Calculated properties

Compound, Symmetry, System, lab value, Theory, Result
Ca2Fe2TaN5, P-421m, -, -, DFT-r2SCAN, density 4.86 g/cm³; energy above competing phases 158 meV/atom; cohesive energy 5.33 eV/atom
Mo3C2H, P-6m2, -, -, DFT-r2SCAN, bulk modulus 330 GPa
WMoFe2, R3m, -, -, DFT-r2SCAN, net moment 0.45 μB per atom
FeGaAlRhO6, Cm, -, -, r²SCAN+U, energy of formation -2.02 eV per atom
Al8Fe21O40, P1, -, -, r²SCAN+U, net moment 0.58 μB per atom
Co2WNb, P-3, -, -, DFT-r2SCAN, energy of formation -0.02 eV per atom
Fe3VO7, R3m, -, -, r²SCAN+U, gain of a spin spiral over the lowest collinear order 0.0 meV per magnetic atom; twist of the spin spiral 0 ° per nm; angle from collinear of the spiral's nearest spins that turn 0.00 °
NiFeMn2B4, Pmma, "double counting: fixed, bands: r2scan, kelvin: 600", -, "r²SCAN+DMFT at 600 K with a fixed double counting, paramagnetic", paramagnet's gap by DMFT 0.0 eV; paramagnet's largest lasting local moment along one axis by DMFT 1.15 μB; largest instantaneous local moment along one axis by DMFT 2.19 μB
Au2Ti, Immm, -, -, DFT-r2SCAN, energy of formation -0.49 eV per atom
Ta2S5, Immm, -, -, r²SCAN+rVV10, energy of formation -0.83 eV per atom
Ta4C3, P4122, -, -, DFT-r2SCAN, shear modulus 157 GPa; Young's modulus 394 GPa
SrBC2, C2/m, -, -, r²SCAN+rVV10, energy of formation -0.27 eV per atom
SnCdSb2(102), P-4m2, -, -, r²SCAN+rVV10, surface energy 0.55 J/m²
LiLa3HfTiO9, P21/c, -, -, DFT-r2SCAN, net moment 0.00 μB per atom
WSr3P4, R3c, -, -, DFT-r2SCAN, density 4.48 g/cm³; energy above competing phases 109 meV/atom; cohesive energy 4.30 eV/atom
VGa2CoTe6, C2, -, -, r²SCAN+rVV10, volume 26.2 Å³ per atom
Mg3N2, R-3c, -, Mg3N2 (Ia-3): formation enthalpy -460.66 kJ/mol (298 K), "a learned potential, on a structure that the potential relaxed and DFT didn't", "volume by a learned potential, on a structure that it relaxed and DFT didn't 11.91 Å³ per atom; formation energy by a learned potential, on a structure that it relaxed and DFT didn't -0.845 eV per atom; energy above rivals by a learned potential, on a structure that it relaxed and DFT didn't 57 meV per atom"
AgSbTeSe, P3m1, -, -, "r²SCAN+rVV10, harmonic", "lowest optical phonon at Γ (negative if imaginary) by r2SCAN 62 cm⁻¹; highest phonon at Γ without the LO shift by r2SCAN 190 cm⁻¹; lowest phonon among the waves that double the cell (negative if imaginary) by r2SCAN -8 cm⁻¹; most imaginary phonon (negative, or 0 if there is none) by r2SCAN -8 cm⁻¹; top of the phonon spectrum by r2SCAN 198 cm⁻¹"
CuNa2O2, Cmc21, -, -, r²SCAN+U, net moment 0.00 μB per atom
Ti2YO5, Pmn21, -, -, r²SCAN+U, largest altermagnetic splitting 0.00 eV; mean altermagnetic splitting 0.001 eV; lead of the best altermagnetic order over the best other -0.8 meV per magnetic atom
GaScSiO5, C2/m, -, -, DFT-r2SCAN, energy of formation -2.95 eV per atom
InAuTe2, P42/mbc, -, -, r²SCAN+rVV10, bulk modulus 29 GPa
GeSeS3, Pna21, -, -, r²SCAN+rVV10, density 3.22 g/cm³; energy above competing phases 37 meV/atom; cohesive energy 3.40 eV/atom
HfMnCu2S4, P21/c, -, -, r²SCAN+rVV10, volume 17.6 Å³ per atom
CoTi2N2, P4/nmm, "double counting: fixed, bands: r2scan, kelvin: 600", -, "r²SCAN+DMFT at 600 K with a fixed double counting, paramagnetic", paramagnet's gap by DMFT 0.0 eV; paramagnet's largest lasting local moment along one axis by DMFT 1.08 μB; largest instantaneous local moment along one axis by DMFT 1.66 μB
W3Be4B4, Immm, -, -, DFT-r2SCAN, density 10.83 g/cm³; cohesive energy 6.00 eV/atom; states at Fermi level 0.32 per eV per atom
IrSi2, Fm-3m, -, -, DFT-r2SCAN, shear modulus 28 GPa; Young's modulus 81 GPa
HfInZnN3, Pm, -, -, DFT-r2SCAN, energy of formation -0.75 eV per atom
YC, Cmc21, -, -, r²SCAN+rVV10, energy of formation -0.43 eV per atom
MnLiF3, R3c, -, -, r²SCAN+U, largest atomic moment 4.23 μB; magnetisation 0.00 T; lead of parallel spins over the best other order -15 meV per magnetic atom
Ti3Li2NaH3F18, P1, -, -, r²SCAN0, energy of formation -3.19 eV per atom
GaGeF7, Imma, -, -, "a learned potential, harmonic, on a structure that the potential relaxed and DFT didn't", "lowest optical phonon at Γ (negative if imaginary) by a learned potential 67 cm⁻¹; highest phonon at Γ without the LO shift by a learned potential 799 cm⁻¹; lowest phonon among the waves that double the cell (negative if imaginary) by a learned potential 29 cm⁻¹; most imaginary phonon (negative, or 0 if there is none) by a learned potential 0 cm⁻¹; top of the phonon spectrum by a learned potential 828 cm⁻¹; mean phonon frequency by a learned potential 340 cm⁻¹"